According to HSE06 hybrid DFT, ScGa2BAs4 (space group Pm, #6) has a calculated electronic band gap of 0.94 eV.
At the PBEsol0 level, Mg2AlVO6 (space group Cc, #9) shows a calculated electronic band gap of 5.31 eV.